Task: estimate the DFT-PBEsol result for the (110) surface of chalcopyrite CuInSe2 in I-42d (8.3 Å film).
Answer: CBM depth below vacuum 4.49 eV
In experiments on CuInSe2 (chalcopyrite, I-42d), the electron affinity is 4.6 eV (300 K).

Q: What does DFT (LDA) give for a (110)-oriented slab of CsI (approximately 11 Å thick, with Tl on the outermost Cs sites)?
A: The CBM depth below vacuum is 3.38 eV.

Task: estimate the vdW-DF-cx result for a sheet of Cu2WS4 in P-42m (3 layers).
Answer: CBM depth below vacuum 4.34 eV

Q: What does r2SCAN+D3(BJ) give for the (11-20) surface of NaSnN in P63mc (5.0 Å film)?
A: The CBM depth below vacuum is 3.20 eV.

Task: estimate the HSEsol result for the GeSi$_{5}$(11-20) surface in P3m1, no. 156 (slab thickness 7.8 Å, H-passivated).
Answer: CBM depth below vacuum 3.34 eV

Task: estimate the DFT-PBE result for the KMgSb(1 0 0) surface in P4/nmm, no. 129 (t$_{film}$ = 14.5 Å).
Answer: CBM depth below vacuum 2.62 eV

Task: estimate the revTPSS result for a (100)-oriented slab of SnGeO$_{4}$ (approximately 10 Å in thickness, {110}-oriented with respect to the parent tetragonal axes).
Answer: CBM depth below vacuum 7.00 eV

Q: What does DFT-HSE06 give for a sheet of WSeTe (remark: doubtful)?
A: The CBM depth below vacuum is 3.86 eV.

Q: What does PBE+D4 give for the (100) surface of CsCNO in Pnma (11.7 Å film)?
A: The CBM depth below vacuum is 1.32 eV.

Q: What does PBE0@PBE give for the (10-10) surface of SnO2 in P3121 (10.6 Å film)?
A: The CBM depth below vacuum is 5.84 eV.
When SnO2 (P42/mnm) is measured, the electron affinity is 4.9 eV.

Q: What does DFT-PBE give for an atomically thin sheet of PtPdS$_{4}$ in P2/m, no. 10 (number of layers: 1)?
A: The CBM depth below vacuum is 4.94 eV.

Q: What does DFT-PBEsol give for the Ga$_{3}$As$_{2}$Sb(0 1 0) surface in Imm2, no. 44 (t$_{film}$ = 12.4 Å)?
A: The CBM depth below vacuum is 4.05 eV.